Computed values

HSE06 hybrid DFT run on tetragonal LuCuAs2 [P4/nmm, No. 129], (100)-oriented surface, slab thickness = 3.8 Å (remark: doubtful) finished: calculated VBM–CBM gap = 0.3 eV
PBEsol+DMFT run on tetragonal WRu4Al3 [I4/mmm, No. 139] finished: calculated VBM–CBM gap = 0.0 eV
HSE06 hybrid DFT run on cubic YbPt3 [Pm-3m, No. 221], (111)-oriented surface, slab thickness = 7.0 Å finished: calculated VBM–CBM gap = 0.0 eV
r2SCAN meta-GGA run on tetragonal Cs2MgBr4 [I4/mmm, No. 139] finished: calculated VBM–CBM gap = 4.5 eV
HSE06 hybrid DFT run on ScFe4Si2 [P42/mnm], (001) surface, 3.7 Å film finished: calculated VBM–CBM gap = 0.0 eV
HISS run on monoclinic ordered WS1.5Te0.5 [Cm, No. 8], 2D slab, 1-layer finished: calculated VBM–CBM gap = 2.2 eV
rev-vdW-DF2 run on monoclinic FeAs4 [C2/m, No. 12] finished: calculated VBM–CBM gap = 0.0 eV
HSE06 hybrid DFT run on orthorhombic Ba3SiI2 [Fddd, No. 70], (010)-oriented surface, slab thickness = 3.5 Å finished: calculated VBM–CBM gap = 0.9 eV